According to optB88-vdW//rev-vdW-DF2, CH₃NC adsorbed on the Cu(111) surface (remark: the same calculation in rev-vdW-DF2 missed its lab check) has a formation energy (against CH4(g), NH3(g) and H2(g)) of 3.12 eV.

According to r2SCAN+rVV10, wurtzite BeO containing 50 at.% zinc relative to total cations (zero external stress, random alloy modelled by one Be₂₄Zn₂₄O₄₈ SQS) (remark: not checked against measurements) has a longitudinal sound speed along c at open circuit of 8.05 km/s.

At the PBEsol + Landauer transport level, the phosphorus-containing Σ = 7 (321)[-111] symmetrical tilt boundary in face-centred cubic Rh (interstitially segregated, 1.23 solute atoms per square nanometre) (remark: the same calculation in r2SCAN missed its lab check on pure metals' clean boundaries; may not be converged) shows a specific resistance added to the clean boundary's of -0.020 fΩ m², a specific resistance of 0.487 fΩ m², a mean electron reflection probability of 52.8 % and a Landauer conductance per area of 1.084 ×10¹⁵ S/m².

According to r2SCAN+rVV10, Al single atom on defective free-standing 1H-MoS₂ monolayer with a four-atom vacancy (1 Mo + 3 neighbouring S) cut from the upper side (adsorbed state for incidence from below) has a Bader charge of Al of 1.86 e, a Hirshfeld moment of Al of 0.07 μB, a net spin moment of 1 μB, a shortest Al-S distance of 2.28 Å and a shortest Al-Mo distance of 2.67 Å.

According to r2SCAN+rVV10, a substrate-free alpha-Al₂O₃ film (R-3c corundum) with (01-12) orientation and 6 layers of cations (indexing cell: 4.8 × 4.8 × 13.0 Å, adsorbates: none) (remark: not checked against measurements) has a mean bond length in cation layer 1 (counted from the surface, mean of both faces) of 1.853 Å, a mean bond length in cation layer 2 (counted from the surface, mean of both faces) of 1.912 Å and a mean bond length in cation layer 3 (counted from the surface, mean of both faces) of 1.891 Å.

According to r2SCAN, a Zn atom (bonded to 5 O; 3.81 Å from the defect) at interstitial H (charge -1; as a hydroxyl; nearest metals In at 2.3 Å, In at 2.5 Å, Zn at 2.5 Å, In at 2.6 Å and In at 2.8 Å) in amorphous In-Ga-Zn-O (In:Ga:Zn = 4:2:3) (remark: not checked against measurements; a learned potential made the glass; metals trap two of the electrons, and in HSE06 such forms are almost never as stable as charge +1; without the cell's charged background, about 0.2 eV higher per unit of positive charge; with the core hole its sign may differ) has an initial-state Zn 1s binding-energy shift (relative to its element's mean in the defect-free film) of 0.10 eV and an initial-state Zn 1s binding-energy shift (relative to the same atom without the defect) of 0.18 eV.

According to RPBE//rev-vdW-DF2, TaNI₃* + H* → TaNI₂* + HI* on the N-terminated ε-TaN(10-11) surface (remark: the barrier may be too low, as DFT didn't follow the whole path; the saddle is mainly another motion than the bond's breaking) has an activation barrier from the separately adsorbed reactants of 2.18 eV.

At the PBE0-D3(BJ)//ωB97X-D3(BJ) level, the gas-phase dissociative ionization e⁻ + MgMe2 → MgMe⁺ + CH3 + 2 e⁻ (remark: not checked against measurements) shows a thermochemical threshold energy at 0 K of 9.26 eV.